- Ba₃HfNb₂O₉ (P4/mmm, No. 123), neutral barium vacancy defect (Vac_Ba) (site 2 of 2), 30 atoms per supercell, pure elements as reference: vdW-DF-C09 (remark: doubtful: it includes the strain energy of another functional's geometry) formation energy 4.53 eV
- lanthanum yttrium oxide (P1, No. 1), neutral oxygen vacancy defect (Vac_O) (site 7 of 9), 30 atoms per supercell, pure elements as reference: MACE-MPA-0 (machine-learned potential) formation energy 6.33 eV
- HfZr3C4 (Pm-3m), neutral C vacancy (next to 2 Hf and 4 Zr), 32-atom cell, from the pure elements: PET-MAD-S 1.6 (machine-learned potential) formation energy 1.16 eV
- Hg3ZnSe2Te2 (P1), neutral Te-on-Zn antisite, 32-atom cell, from the pure elements: PET-OMat-S (machine-learned potential) formation energy 1.82 eV
- BiGaO₃ (R3c, No. 161), neutral bismuth-on-gallium antisite defect (Bi_Ga), 30 atoms per supercell, pure elements as reference: DFT-LDA (remark: doubtful: it includes the strain energy of another functional's geometry) formation energy 2.56 eV
- TiTa3Nb2N6 (Pm), neutral Ta vacancy (site 3 of 3), 24-atom cell, from the pure elements: PET-OMAD-S (machine-learned potential) formation energy 1.78 eV
- osbornite (titanium nitride), neutral nitrogen vacancy defect (Vac_N), Ti-rich case, periodic cell with 32 atoms: MACE-MPA-0 (machine-learned potential) formation energy -1.04 eV
- dicobalt phosphide (I4/mmm, No. 139), neutral phosphorus vacancy defect (Vac_P), +1.5% biaxial (001) strain, 24-atom supercell, Co-rich conditions: DFT (PBEsol) formation energy 4.44 eV
- WMoSe₂Te₂ (P3m1, No. 156), neutral tungsten-on-selenium antisite defect (W_Se) (next to 3 Mo), 24 atoms per supercell, pure elements as reference: r2SCAN+rVV10 formation energy 5.67 eV
- half-Heusler MgCuSn, neutral magnesium vacancy defect (Vac_Mg), 24 atoms per supercell, pure elements as reference: r2SCAN meta-GGA (remark: doubtful) formation energy 1.89 eV
- ZrPtSi (Pnma, No. 62), neutral nitrogen at an interstitial site (Nᵢ), 24 atoms per supercell, pure elements as reference: PET-MAD-S 1.6 (machine-learned potential) formation energy -0.10 eV
- KRbAgAlF₆ (F4̄3m, No. 216), neutral fluorine vacancy defect (Vac_F), 40 atoms per supercell, pure elements as reference: DFT (PBEsol) formation energy 5.12 eV
- Ge3Si3N8 (Pm), neutral Si vacancy (site 2 of 3), 42-atom cell, from the pure elements: r2SCAN meta-GGA (remark: doubtful: it includes the strain energy of another functional's geometry) formation energy 11.37 eV
- ruthenium aluminide (R3̄m, No. 166), neutral ruthenium vacancy defect (Vac_Ru), +1% biaxial (111) strain, 32-atom supercell, Ru-rich conditions: PET-OMAD-S (machine-learned potential) formation energy 1.38 eV
- Ga₂Al₃Sb₅ (R3m, No. 160), neutral antimony vacancy defect (Vac_Sb) (site 1 of 5), 30 atoms per supercell, pure elements as reference: PBE+D3(BJ) (remark: doubtful: it includes the strain energy of another functional's geometry) formation energy 2.85 eV
- boron nitride (Cmc2₁, No. 36), neutral boron-on-nitrogen antisite defect (B_N), -3% biaxial (101̄0) strain, 32-atom supercell, N-rich conditions: PET-OMat-S (machine-learned potential) formation energy 10.50 eV
- V4C3N (Pm-3m), neutral C vacancy, 32-atom cell, from the pure elements: DFT (PBEsol) formation energy -0.37 eV
- GeSiO4 (P21/c), neutral O vacancy (next to 1 Ge and 2 Si), 36-atom cell, from the pure elements: DFT (PBEsol) formation energy 5.37 eV
- CaCuO2 (P4/mmm), neutral Ca vacancy, 32-atom cell, from the pure elements: DFT (PBEsol) formation energy 7.21 eV
- InCu₇O₄ (P2/m, No. 10), neutral oxygen vacancy defect (Vac_O) (3-fold site), 24 atoms per supercell, pure elements as reference: PBE+D3 (remark: doubtful: it includes the strain energy of another functional's geometry) formation energy 2.28 eV
- TiSnS₂Te₂ (P3m1, No. 156), neutral tellurium vacancy defect (Vac_Te) (next to 3 Ti), 24 atoms per supercell, pure elements as reference: PBE+D3(BJ) formation energy 2.35 eV
- periclase (magnesium oxide), neutral oxygen vacancy defect (Vac_O), Mg-rich case, periodic cell with 32 atoms: DFT-LDA (remark: doubtful: it includes the strain energy of another functional's geometry) formation energy 1.25 eV
- Mo₃ReS₆Se₂ (Cm, No. 8), neutral native molybdenum interstitial (Moᵢ), 24 atoms per supercell, pure elements as reference: DFT (PBE) (remark: doubtful: it includes the strain energy of another functional's geometry) formation energy 1.56 eV
- Sn₃CuO₄ (P4mm, No. 99), neutral copper vacancy defect (Vac_Cu), 32 atoms per supercell, pure elements as reference: DFT-LDA (remark: doubtful: it includes the strain energy of another functional's geometry) formation energy 1.02 eV